Calculated properties

compound & functional & remark & segregation energy, E_seg, with respect to the most stable bulk site in Rh (negative for attraction) [eV] \\
\hline
Cl diffusion along the Σ5 (001) twist grain boundary in fcc Rh & RPBE & the same calculation in r2SCAN missed its lab check; may depend on the cell's width & -1.38 \\